Calculated properties

According to r²SCAN+rVV10, NaMg2HfZr2 in P-6m2 has a net magnetic moment of 0.00 μB per atom. At the r²SCAN level, InAs3O9 in No. 2 shows a theoretical band gap of 3.68 eV. At the r²SCAN+rVV10 level, the calcium tin arsenide CaSnAs2 in No. 166 shows a volume of 24.2 Å³ per atom. At the r²SCAN+rVV10 level, CuPSe2 in No. 14 shows a volume of 21.8 Å³ per atom. At the r²SCAN level, AgMg6GaSe8 in F-43m shows a density of 3.78 g/cm³, an energy above competing phases of 59 meV/atom and a cohesive energy of 3.44 eV/atom. At the r²SCAN+rVV10 level, the cesium tungsten sulfide CsWS3 in No. 71 shows a formation energy of -1.00 eV per atom. At the r²SCAN level, Mg6SbPN2 in No. 123 shows a theoretical least direct gap of 1.69 eV. According to r²SCAN, from the Fermi surface, Ni3Sn-type LaAl3 has a mean plasma frequency of 3.51 eV.